Calculated properties

PBEsol predicts that titanite-type CaGe2O5 in C2/c (-1.2% biaxial strain in the (100) plane) has a mean electron effective mass of 0.35 electron masses.

SCAN+rVV10 predicts that RbNa₂P (rubidium sodium phosphide) in Pmmn has a mean electron effective mass of 0.15 electron masses.

r2SCAN gives Mg2PbZn2Te5 in I-4m2 a mean electron effective mass of 0.41 electron masses.

mBJ predicts that Ba₂ScAgO₄ (barium scandium silver oxide) in P4/mmm (remark: doubtful) has a mean electron effective mass of 1.81 electron masses.